We ran DFT-r2SCAN on RhPtPd2Ga2 (Pmc2_1) and found that its near-Fermi-level density of states (DOS, window half-width ≈ 0.4 eV) is 0.452 states/eV per atom. We ran BEEF-vdW on LiPd2 (Fd-3m) and found that its near-Fermi-level density of states (DOS, window half-width ≈ 0.4 eV) is 0.520 states/eV per atom.